| Crystal | Symmetry | System | Theory | Remark | Result |
|---|---|---|---|---|---|
| WF₆ on the bare surface of amorphous InGaZnO₄ | - | molecular adsorption, coverage 0.86 nm⁻² | RPBE-D3//r²SCAN+rVV10 | not checked against measurements; partly dissociated, with a bond stretched by over 18%; one small patch, and a learned potential made the glass; a bond of the surface opens | adsorption energy, negative when adsorption is favourable -1.50 eV |
| amorphous InGaZnO_x (In/Ga/Zn molar ratio 2/3/1) | - | O atom (neighbours Ga at 1.88 Å (which has 4 O), Zn at 1.94 Å (4 O), In at 2.33 Å (5 O); 1.53 Å from the defect) at an O vacancy (charge +2; the missing O was bonded to 2 In, 1 Ga and 1 Zn; nearest metals Ga at 1.7 Å, Zn at 2.1 Å, In at 2.4 Å, In at 2.5 Å and In at 3.5 Å) | LAK ΔSCF on r²SCAN geometries | not checked against measurements; a learned potential made the glass; includes a lasting rearrangement of the glass; without the cell's charged background, about 0.2 eV higher per unit of positive charge | O 1s BE shift vs. mean O BE of the defect-free film 0.35 eV |
| interstitial H at the Σ9 (114)[1-10] symmetric tilt grain boundary in bcc Mo | - | one H atom per 0.21 nm² of boundary, pulled along its normal at 0 K with the lateral lattice held, 36-site bicrystal 4.5 Å across at its narrowest with boundaries 14 Å apart | RPBE | not checked against measurements; too small to tell from the scatter between runs | ideal tensile strength change Δσ_max/σ_max(clean GB) 2.4 % |
| the reaction Si3H8* → SiH3SiH2SiH2* + H* on Si-terminated IrSi(011) (axes b < a < c) | - | - | harmonic transition-state theory on r²SCAN+rVV10//rev-vdW-DF2 | the same calculation in rev-vdW-DF2 missed its lab check on barriers; an adsorbate has partly split; it probably has a faster way to split; no saddle was found on the path | log10(k_rev/s⁻¹) at 300 °C, per site at unit coverages -7.0 |
| hydrolysis in liquid water of the Si–C linkage of a SiF₃-CH₃ cluster representing a low-dielectric-constant organosilicate | - | no further explicit waters, etchant at 1 mol/L, direct path with no adduct | LC-ωPBE-D3(BJ)/SMD//B3LYP-D4 | this method missed its lab check | activation free energy at 25 °C (largest rise from the reactants or any earlier minimum) 192.5 kJ mol⁻¹; decadic logarithm of the Eyring–Polanyi rate per bond in s⁻¹ at 25 °C in neat water -20.9 |
| Ti on S's site in free-standing monolayer 1T-SnS2 | - | - | rev-vdW-DF2 | the same atoms are lower as another defect; a lower bound, as the guest's own compounds aren't counted; not checked against measurements | neutral-state formation energy at Sn-rich chemical potentials, with hexagonal close-packed titanium as the Ti source 0.80 eV; neutral-state formation energy at S-rich chemical potentials, with hexagonal close-packed titanium as the Ti source 1.36 eV |
| wurtzite GaN with La on 16.7% of the cation sites | - | stress-free, one quasi-random Ga40La8N48 cell | PBEsol | the same calculation in r2SCAN+rVV10 missed its lab check | ε_∞,⊥ 6.81; ion-clamped dielectric constant parallel to c 6.91 |
| wurtzite Zn0.67Mg0.33O with Ca on 4.17% of the cation sites | - | stress-free, one quasi-random Zn30Mg16Ca2O48 cell, single domain | LDA | not checked against measurements | C11 207 GPa; C12 126 GPa; C13 113 GPa; C33 186 GPa; C44 41 GPa |
| H-passivated Si(100)-2×1 surface made up of H–Si–Si–H dimers | - | band of the umbrella of CH3 bonded to Al (2 modes per cell) at the reacting site after the step Si-H* + AlMe3 → Si-AlMe2* + CH4, cell covering 1.2 square nanometres | rev-vdW-DF2 | not checked against measurements; the product may have lower forms | per-cell infrared absorption intensity for light polarized normal to the surface 4.7 km/mol |
| H interstitial in amorphous In-Ga-Zn-O (In:Ga:Zn = 2:2:1) | - | - | DD-PBE0 | a learned potential made the glass; the activation energy is too high, to judge by measurements | standard deviation over samples of the barrier to long-range migration out of the deepest site, charge state +1 0.12 eV |
| wurtzite ZnO:Mg with 50% cation substitution and Mg columns running along the c axis | - | no applied stress or strain, modeled with a Zn₂₄Mg₂₄O₄₈ cell | PBEsol | not checked against measurements | thickness-extensional coupling factor squared, k_t² 13.8 % |
| hafnium disilicide (HfSi₂) | Cmcm, no. 63 | jump of one host Si atom into a neighboring Si vacancy, Si(4c) → Si(4c) jump between equivalent sites, d = 2.58 Å, fractional displacement (-0.5, 0, -0.5), site with nearest neighbor Si at 2.58 Å | PBEsol + a wind-force scattering model | the same calculation in r2SCAN missed its lab check; its sign is often wrong in transition metals | electron-wind parameter K = ρZ_wind for I ∥ jump vector, counted negative when the wind drives the atom along the electron flow -141 uOhm cm |
| gaseous TiOF | - | name: fluorooxotitanium | ωB97M-V//ωB97X-D3(BJ) | not checked against measurements | adiabatic ionisation energy 7.96 eV; EA_v 1.21 eV |
| bare monoclinic ZrO2(-111) | - | surface Zr atom (bonded to 6 O, and to Si of the adsorbate; 0.9 Å below the adsorbate-free surface's top heavy atom) beside reacted Si2H6 (split into SiH3 (on O) and SiH3 (on Zr)), coverage 0.75 per nm² | PBEsol ΔSCF on r²SCAN+rVV10 geometries | its lab check passed, but had no case like this; its calibration, in a metal, may not carry over; other products may be lower; less sure for a transition metal in a compound | Zr 3d5/2 binding energy (referenced to the vacuum level of the adsorbate-free surface, calibrated to one measured line) 186.06 eV |
| sixth transition state in the aqueous cleavage of the Si-N bond of Si(NH2)F2-NHSiH3 (a cluster model of silicon nitride) by water (helped by H3PO4) | - | 3 further explicit waters, etchant at 1 mol/L, associative path; at this point: Si-O forms | ωB97M-V/SMD//B3LYP-D4 | - | Si-N Wiberg bond order (bond to the leaving group) 0.51; IAO charge on the central Si atom 1.93 e; IAO charge on the leaving N -0.94 e; Si-O Wiberg bond order (forming bond) 0.08 |
| C + Ar system (two neutral atoms in free space) | - | lowest-energy electronic solution found, head-on encounter, energy as E_CM | scalar-relativistic Hartree-Fock | not checked against measurements | distance of closest approach r_0 at E = 1000 eV 0.3141 Å; distance of closest approach r_0 at E = 3000 eV 0.1841 Å |
| baddeleyite-type hafnium oxide | - | Co-for-Hf substitution (Co_Hf), charge +1, spin 1, about C1 symmetry, nucleus: O with 1 Co at 1.89 Å and 3 Hf at 2.18 to 2.30 Å, 1.89 Å from the atom with the most spin | HSE06 | a lower, rearranged state exists; the ground state is unsure | ¹⁷O HFC principal value A_ii (lowest in magnitude) -1.62 MHz; intermediate-magnitude principal value of the ¹⁷O hyperfine tensor -3.01 MHz; ¹⁷O A-tensor eigenvalue of largest magnitude 17.7 MHz; core spin-polarisation contribution to A_iso(¹⁷O) -5.70 MHz |
| the gas-phase dissociative ionization e⁻ + SiOBr2 → SiOBr + Br⁺ + 2 e⁻ | - | - | ωB97M-V//ωB97X-D3(BJ) | not checked against measurements | 0 K thermochemical limit for the reaction 15.19 eV |
| threefold-coordinated Si atom with one dangling bond and three Si neighbours, near the interface between HfO₂ and Si(001) | - | 0.6 Å into the Si from interface 1, the upper (001) face of Si against HfO2, total charge 0, reaction: Si• + H2O → Si-OH + H | RPBE | one path at one site in one model; the released atom ends up bonded, not free; an end point may not be fully relaxed; not checked against measurements | ΔE_rxn 0.07 eV |
| gaseous GeCl2(NEtMe) | - | name: dichloro(ethylmethylamido)germanium | binary-encounter-Bethe (BEB) theory on Hartree-Fock orbitals with an ωB97M-V threshold | not checked against measurements; its ionization threshold is unsure | maximum of the total ionization cross section σ_ion(E) for electron collisions 19.0 Å²; electron energy E_max at peak ionization cross section 72 eV |
| gaseous InMe3(NCMe) | - | name: (acetonitrile)trimethylindium | ωB97M-V without VV10//ωB97X-D3(BJ) | not checked against measurements | mean static electronic polarisability 16.4 Å³ |
| amorphous SiO₂ surface bearing 4.1 OH groups per nm² | - | reaction OH* + EtSH → SEt* + H2O (surface group's replacement), cell cross-section 1.45 nm² parallel to the surface | ωB97M-V//r²SCAN+rVV10 with a CCSD(T) cluster correction | not checked against measurements; one patch of a glass that a learned potential made | adsorption energy prior to reaction, negative for binding -0.74 eV; energy of the separated products relative to the separated reactants 0.71 eV; pre-desorption reaction energy, from separated reactants to adsorbed products 0.32 eV; desorption energy of the gaseous product 0.40 eV |
| an isolated pair of neutral Ar and Sb atoms | - | lowest electronic state found, relative to the separate atoms | scalar-relativistic ωB97M-V | not checked against measurements | two-body interaction energy at 0.6 Å separation 977.5 eV; two-body interaction energy at 0.7 Å separation 582.6 eV; two-body interaction energy at 0.8 Å separation 362.9 eV; two-body interaction energy at 0.9 Å separation 237.9 eV; two-body interaction energy at 1 Å separation 161.5 eV; two-body interaction energy at 1.1 Å separation 111.8 eV |
| gas-phase dissociation ReO(OMe) → Re(OMe) + O | - | - | r²SCAN-D4//ωB97X-D3(BJ) | not checked against measurements | dissociation energy at 0 K 7.48 eV |